Calculated properties

tetragonal SiS2 in I-42d, Bi substituting for Si, 1 in 16 by MACE-MPA-0 (machine-learned potential) → substitutional energy 2.3 eV
double perovskite Cs2NaYbCl6, strontium atom occupying a sodium lattice site, 1 in 4 by HSE06 → substitutional energy -5.4 eV
Rh2PtAl in I-4m2, lead atom occupying an aluminum lattice site, 1 in 8 by PET-OMAD-S (machine-learned potential) → substitutional energy 2.6 eV
L12 TiPd3, platinum atom occupying a titanium lattice site, 1 in 8 by OFR2 → substitutional energy 2.2 eV
InAs, phosphorus atom occupying an arsenic lattice site, 1 in 16 by PBEsol → substitutional energy 0.0 eV
Cr2Rh9Co in P4/mmm, Ni substituting for Co, 1 in 4 by PBEsol → substitutional energy -0.2 eV
Pt2NiGa in P4/mmm, copper atom occupying a platinum lattice site, 1 in 16 by MACE-MPA-0 (machine-learned potential) → substitutional energy 0.4 eV
La2BiTe in R-3m, bromine atom occupying a tellurium lattice site, 1 in 7 by r²SCAN → substitutional energy 0.5 eV
YScCu2Ga2 in P-3m1, zirconium atom occupying a scandium lattice site, 1 in 6 by r²SCAN+SOC (remark: doubtful: it includes the strain energy of another functional's geometry) → substitutional energy 0.3 eV
2H-NbS2 in P63/mmc, Ca substituting for Nb, 1 in 8 by MACE-MPA-0 (machine-learned potential) (remark: doubtful: it includes the strain energy of another functional's geometry) → substitutional energy 1.4 eV
KGeTaS5 in P-1, Zr substituting for Ta, 1 in 6 by PBEsol → substitutional energy -0.5 eV
In2Ga4BP7 in Cm, silicon atom occupying an indium lattice site (site 2 of 2), 1 in 4 by LDA (remark: doubtful: it includes the strain energy of another functional's geometry) → substitutional energy 0.5 eV
Mo2Ga2C in P63/mmc, iridium atom occupying a molybdenum lattice site, 1 in 16 by PBEsol (remark: doubtful) → substitutional energy 1.2 eV
Ca2PtZn3Ga4 in P-4m2, zirconium atom occupying a calcium lattice site, 1 in 8 by HSE06 (remark: doubtful) → substitutional energy 0.7 eV
Ga5PAs3Sb in R3m, tellurium atom occupying an arsenic lattice site (site 1 of 3), 1 in 12 by HSE06 (remark: doubtful: it includes the strain energy of another functional's geometry) → substitutional energy 1.2 eV
Lu2Si2O7 in C2/m, iridium atom occupying a lutetium lattice site, 1 in 6 by r²SCAN → substitutional energy 9.8 eV